First-principles data

## CsKNiCl5 in Imm2
SevenNet-l3i5+D3(BJ) (machine-learned potential) results
formation energy: -1.27 eV/atom

## hexagonal YGaO$_{3}$ in P6$_{3}$cm, No. 185, Hg$_{\mathrm{Ga}}$, on 1 of 6 sublattice sites
PBE0 results
calculated widest gap near the Fermi level: 2.824 eV
calculated gap between filled and empty levels: 1.986 eV
net spin moment of the cell: 1 μB
largest spin moment on one atom: 0.200 μB

## Mg$_{4}$Au$_{5}$Al in P4/mmm, No. 123
DFT-LDA results
density of states within about 0.2 eV of the Fermi level: 0.245 states/eV per atom

## CsNO$_{2}$ in P3$_{1}$21, No. 152, Ge$_{\mathrm{N}}$, with 5.56% germanium
optPBE-vdW results
net spin moment of the cell: 1 μB
largest spin moment on one atom: 0.222 μB